Calculated properties

tetragonal SnBeNa2S4 in #121
functional: r2SCAN
mass density: 3.12 g/cm³
decomposition energy (negative if stable): 104 meV per atom
cohesive energy Ec: 3.61 eV per atom

triclinic La2C2I in #2
functional: r2SCAN
mass density: 5.87 g/cm³
decomposition energy (negative if stable): 34 meV per atom
cohesive energy Ec: 5.74 eV per atom
density of states at the Fermi level: 0.41 per eV per atom

rhombohedral B4N4H3F3 in #146
functional: r2SCAN+rVV10
mass density: 2.13 g/cm³
decomposition energy (negative if stable): 127 meV per atom
cohesive energy Ec: 5.41 eV per atom

zircon-type ScAsO4
functional: r2SCAN
mass density: 4.41 g/cm³
decomposition energy (negative if stable): -117 meV per atom
cohesive energy Ec: 5.51 eV per atom

rhombohedral CuSr2SbI2 in #160
functional: r2SCAN+rVV10
mass density: 4.91 g/cm³
decomposition energy (negative if stable): 22 meV per atom
cohesive energy Ec: 3.65 eV per atom

Tl2PtBr4 in Cmmm
functional: rev-vdW-DF2
mass density: 6.62 g/cm³
decomposition energy (negative if stable): 110 meV per atom

K2Li(BF4)3 in P-3c1
functional: r2SCAN+rVV10
mass density: 2.40 g/cm³
decomposition energy (negative if stable): 33 meV per atom
cohesive energy Ec: 5.06 eV per atom

SrPb3GeSe5 in Cm
functional: r2SCAN+rVV10
mass density: 6.96 g/cm³
decomposition energy (negative if stable): 59 meV per atom
cohesive energy Ec: 3.76 eV per atom